Within r²SCAN, Ge3C5 (Cm) (remark: doubtful: the cell and its end members may not have kept one structure) is found to have an energy of mixing from Ge and C in the P63/mmc structure of 662.0 meV/atom.